With r2SCAN+rVV10, we obtain for CsK<sub>2</sub>Np<sub>3</sub>S<sub>8</sub> [#7] a net magnetization of 0.6 μB per atom.
Calculations on B<sub>3</sub>Fe<sub>2</sub> [#194] with r²SCAN yield a net magnetization of 0.0 μB per atom.